DFT results

At the r2SCAN level, hexagonal YCo3Sn2 (space group P6/mmm) shows a ρλ product along the least favorable axis of 27.2 ×10⁻¹⁶ Ω m². At the HSE06 level, monoclinic FeSbO2Br (space group P21) shows a theoretical band gap Eg of 3.15 eV. According to r2SCAN+rVV10, In12SnBi7 (space group R-3) has a mean atoms-in-molecules (AIM) basin volume for In of 25.7 Å3, a mean atoms-in-molecules (AIM) basin volume for Sn of 27.0 Å3 and a mean atoms-in-molecules (AIM) basin volume for Bi of 33.8 Å3. At the r2SCAN+rVV10 shifted to the HSE06 gap level, tetragonal RbNaTl2Cl8 (space group I-4) shows a refractive index for 589 nm light polarised normal to the c axis of 1.89 and a RI at 589 nm (along c) of 1.84. According to r2SCAN+rVV10, monoclinic Cs2K3NaI6 (space group C2/m) has a closest Na–I contact distance of 3.35 Å, a closest K–I contact distance of 3.44 Å and a closest Cs–I contact distance of 3.73 Å. At the HSE06 level, Li8USe6 (space group R-3) shows a theoretical lowest direct bandgap of 2.84 eV. According to r2SCAN, tetragonal Mn2RuIr (space group P4/mmm) has a bare Drude plasma energy of 5.61 eV, a smallest eigenvalue of the unscreened plasma frequency tensor of 4.50 eV, a solar absorptance αs (opaque) of 35 %, a visible light transmittance of a 10 nm film of 8 %, a width of the energy range where the principal components of Re ε differ in sign of 0.00 eV and a mean ε2 over 800–2500 nm (interband only, no Drude term) of 33. According to r2SCAN, monoclinic YbThGe2O7 (space group C2) has a plasma frequency ωp of 0.67 eV, an rms Fermi velocity ⟨v_F²⟩^(1/2) of 1.01 ×10⁵ m/s, an electrical resistivity times electron MFP of 237 ×10⁻¹⁶ Ω m², a minimum plasma energy ħω_p of 0.64 eV, a max. plasma freq. of 0.71 eV and a ρλ product along the best axis of 197 ×10⁻¹⁶ Ω m². At the r2SCAN+rVV10 level, monoclinic Na4BaSi2Se6 (space group C2) shows a closest Si–Se contact distance of 2.28 Å, a closest Na–Se contact distance of 2.89 Å and a closest Ba–Se contact distance of 3.23 Å. According to r2SCAN+rVV10, tetragonal LaSnSe (space group I4/mmm) has a ρλ product along the least favorable axis of 116 ×10⁻¹⁶ Ω m². According to r2SCAN+rVV10, BaAgScTe3 (space group P21/m) has a formation energy per atom of -1.37 eV per atom. According to r2SCAN+rVV10, BaV2O2F8 (space group P-1) has a mean atoms-in-molecules (AIM) basin volume for Ba of 22.7 Å3, a mean atoms-in-molecules (AIM) basin volume for V of 6.3 Å3, a mean atoms-in-molecules (AIM) basin volume for O of 14.8 Å3 and a mean atoms-in-molecules (AIM) basin volume for F of 13.1 Å3. At the r2SCAN+rVV10 level, monoclinic HfF4·3H2O (space group P21/c) shows a theoretical lowest direct bandgap of 6.76 eV and a theoretical SOC-corrected band gap of 6.75 eV. At the r2SCAN level, cubic ZrNiCuGa (space group F-43m) (remark: metallic, and in good metals electrons carry most of the heat) shows a ratio of bulk modulus to shear modulus of 3.39, a speed of sound (longitudinal) of 5.14 km s⁻¹, a shear sound velocity of 2.36 km s⁻¹, an average sound velocity of 2.66 km s⁻¹, a Debye temperature of 327 K and a κph,min of 0.93 W/(m K). According to HSE06, monoclinic GaBrCl (space group C2/m) has a theoretical lowest direct bandgap of 3.99 eV and a theoretical SOC-corrected band gap of 3.93 eV. At the r2SCAN+rVV10 level, the 119Sn Mössbauer spectrum of K2PbSnS4 (space group Pmn21) shows a δ(Sn) relative to CaSnO3 or SnO2 of 1.30 mm/s, a quadrupolar splitting for Sn of -0.54 mm/s, a Vzz at the Sn nucleus of 6.18 ×10²¹ V/m² and a Sn quadrupolar asymmetry parameter ηQ of 0.55.